Calculations on a C atom (bonded to 3 H and Al; C-Al 1.94 Å) of intact adsorbed AlMe2Cl on α-cristobalite SiO2 (101) with silanol number α_OH = 4.9 nm⁻² (single silanols) (coverage = 0.61/nm2) with r²SCAN ΔSCF on r²SCAN+rVV10 geometries (remark: not checked against measurements) yield a C 1s core-level shift (CLS) referenced to C coordinated by 3 H and Al in the free AlMe2Cl molecule of -1.14 eV, an initial-state part of the C 1s shift (relative to C bonded to 3 H and Al in gaseous AlMe2Cl) of -0.62 eV and a final-state (screening) part of the C 1s shift (relative to C bonded to 3 H and Al in gaseous AlMe2Cl) of -0.52 eV. With HSE06-D3(BJ)//r²SCAN+rVV10, we obtain for an inhibitor layer of butanethiol (bound by BuSH + NH2* → C4H9S* + NH3) on aminated monoclinic HfO2(001), with 3.8 bridging NH2 and 3.8 bridging OH per nm² (1.06 nm² cell) (remark: r2SCAN+rVV10 missed its lab check on layers' densities and losses; the slab has a lower form) a saturation uptake per unit area, until sites run out or further molecules gain over 0.5 eV less than the first of 3.8 molecules per nm². With optB88-vdW//r²SCAN+rVV10, we obtain for the reaction [C2H3O2]* + Hf(NO3)4 → NO3* + [C2H3O2]Hf(NO3)3* at a full inhibitor layer of acetic acid (bound by AcOH → C2H3O2* + ½ H2; 7.6 per nm²) on pristine Ru(0001) (in-plane cell area 1.57 nm²) (remark: not checked against measurements; an inhibitor lifts off the surface, over an unknown barrier; an unconfirmed saddle) a saddle-point energy relative to the isolated reactants of -0.34 eV. Calculations on aqueous [Ti(C4H5NO4)(OH)2(H2O)] (distorted octahedral, singlet, ligand bound by 1 amine N and 2 carboxyl O; ligand, in any protonation state: iminodiacetate) with ωB97M-V/SMD//B3LYP-D4 with no outer waters yield a Ti partial atomic charge (IAO) of 1.47 e, an intrinsic atomic orbital charge on the iminodiacetate ligand of -1.04 e, a mean IAO partial charge on the OH ligands of -0.32 e, a net IAO charge on the coordinated water molecule of 0.20 e and a highest IAO charge on any H atom of 0.446 e.